Calculated properties

Nb3Al3C5 (P63/mmc); DFT (r2SCAN); density of states within about 0.4 eV of the Fermi level 0.289 states/eV per atom
TaWO₄ (P-42₁m, No. 113), uniaxially strained by +3% along [100], zero transverse strain; DFT-PBEsol; density of states within about 0.4 eV of the Fermi level 0.384 states/eV per atom; energy relative to the unstrained cell 12.05 meV/atom; uniaxial stress, positive in tension 11.65 GPa
SbBr₄ (Imma, No. 74), fixed SbI₄ cell; r2SCAN+rVV10; density of states within about 0.4 eV of the Fermi level 0.529 states/eV per atom
Au₅CuSn₆ (P-3m1, No. 164), biaxially strained by +1.6% in the (0001) plane; DFT (LDA); density of states within about 0.4 eV of the Fermi level 0.352 states/eV per atom
Ruddlesden–Popper Sr₂FeO₃F, biaxially strained by +1% in the (001) plane; DFT-PBEsol (remark: doubtful); density of states within about 0.4 eV of the Fermi level 0.241 states/eV per atom; spin polarisation near the Fermi level -59.96 %
Ti₃C₂Ge (P6₃/mmc, No. 194), biaxially strained by -1.5% in the (0001) plane; DFT-PBEsol; density of states within about 0.4 eV of the Fermi level 0.306 states/eV per atom; energy relative to the unstrained cell 7.410 meV/atom; mean in-plane stress, positive in tension -6.655 GPa
Hf₄ZrTa₅Si₆ (P3, No. 143), biaxially strained by +1.2% in the (0001) plane; DFT-PBE; density of states within about 0.4 eV of the Fermi level 0.649 states/eV per atom
InAl₅N₃As₃ (P3m1, No. 156), external pressure of 6 GPa; PBE+D3(BJ); density of states within about 0.4 eV of the Fermi level 0.235 states/eV per atom